Simulation summary

| formula | space group | case | functional | remark | result |
|---|---|---|---|---|---|
| complexation equilibrium [Ge(H2O)4]²⁺(aq) + C6H5O7³⁻(aq) ⇌ [Ge(C6H5O7)]⁻(aq) + 4 H2O | - | ligand, in any protonation state: citrate | ωB97M-V/SMD//B3LYP-D4 with 12 explicit outer waters | this method missed its lab check; the method's mean absolute error on like measurements is 2.5 log units | log10 of the association constant at 25 °C 18.2; ΔG° of reaction at 25 °C -104.1 kJ/mol |
| 4H-SiC | - | substitutional Sc impurity at the Si site next to a substitutional vanadium impurity at the Si site, 4H polytype, charge +1, spin 1/2, on the quasi-cubic site of Si and the quasi-cubic site of Si, about C1 symmetry, nucleus: C with 4 Si at 1.90 to 1.95 Å and 1 Sc at 2.94 Å, 3.17 Å from the atom with the most spin | r2SCAN on HSE06 geometries | in a test radical the isotropic part was over 25% off the all-electron value | isotropic HFCC for ¹³C 7.42 MHz; ¹³C anisotropic hyperfine parameter b (A∥ = a + 2b) 3.49 MHz |
| GaN | - | F–F complex (F_i–F_i), charge -2, Cs symmetry, local vibrational mode: the highest of 3 found about its light atoms, shared by the defect's F and F, in a phonon gap | HSE06 at r2SCAN's lattice | its lab check passed, but had no case like this | ω_harm (72-site cell, 1 k-point) 460 1/cm |
| HfZrO4 | Pc, monoclinic | Ta–O complex (Ta_Hf–O_i), ordered alloy, lowest-energy configuration for each charge state | HSE06 | the supercell may bias an open shell's anisotropy; it may have changed its form; not checked against measurements | Fermi level above E_V at which the stable charge state changes between -1 and -2, with -2% biaxial strain in the (001) plane 5.084 eV |
| TaCl5* on Si-terminated TaSi2(10-12) precovered by N(CH3)2* at 3.9 nm⁻² | - | in-plane cell area 1.53 nm² | optB88-vdW//rev-vdW-DF2 | the same calculation in rev-vdW-DF2 missed its lab check on clean surfaces | adsorption energy E_ads (negative = bound) -0.89 eV |
| β-Si3N4(10-10) surface without terminating groups | - | etch step SF6(g) → F (on 1 Si) + SF5 (near the surface, with no covalent bond to it), with the surface's N-Si and N-Si parted (SF6 breaking its S-F bond), simulation cell of 1.32 nm² | r2SCAN+rVV10 | charges from the smooth valence density | Σq_Bader (gas-derived atoms, products adsorbed) -0.88 e |
| uncovered (111) face of CoSi2 with a terminal silicon–cobalt–silicon trilayer | - | Al atom (bonded to 3 N, and to Co of the surface) of intact adsorbed Al(NMe2)3, at a coverage of 0.91/nm² | PBEsol ΔSCF on r2SCAN+rVV10 geometries | not checked against measurements | core-level Al 2p3/2 binding-energy shift (relative to Al bonded to 3 N in gaseous Al(NMe2)3, after adding the adsorbate-free surface's work function) -0.21 eV |
| CdTe | F-43m, cubic | Cd-site In at the 30° Te-core Shockley partial, Burgers vector 1/6⟨112⟩ on the (111) glide plane, line ∥ ⟨110⟩, lowest core energy found, defect spacing 18.5 Å along the line | r2SCAN | - | shortest interatomic distance from In in the bulk crystal (charge state +1) 2.83 angstrom; Löwdin charge of In in the bulk, charge state +1 0.19 e |